Simulation summary

- K4CdZnSn2 [C2/m]: MACE-MPA-0 (machine-learned potential) lowest zone-centre optic mode frequency (negative when imaginary) 41.87 cm⁻¹
- zirconium niobium oxide (ZrNbO₄) [R-3m]: DFT-LDA lowest zone-centre optic mode frequency (negative when imaginary) 123.2 cm⁻¹
- TlCuSe [P4/nmm]: DFT-LDA lowest zone-centre optic mode frequency (negative when imaginary) 28.20 cm⁻¹
- Na2AuGaF6 [C2/m]: PET-MAD-S 1.6 (machine-learned potential) lowest zone-centre optic mode frequency (negative when imaginary) 65.30 cm⁻¹
- scandium tantalum cobalt silicide (ScTaCoSi₂) [C2/m]: PET-OMat-S (machine-learned potential) lowest zone-centre optic mode frequency (negative when imaginary) 92.69 cm⁻¹
- Fe-Co-Ni compound FeCo₂Ni [P4/mmm]: MACE-MPA-0 (machine-learned potential) lowest zone-centre optic mode frequency (negative when imaginary) 153.3 cm⁻¹
- AlLu₄NO₈Si [P2₁/c]: r2SCAN meta-GGA lowest zone-centre optic mode frequency (negative when imaginary) 53.41 cm⁻¹
- C₂₀H₁₄N₂S₆ [P2₁/c], at 1.5 GPa: PET-MAD-S 1.6+D3(BJ) (machine-learned potential) lowest zone-centre optic mode frequency (negative when imaginary) 40.14 cm⁻¹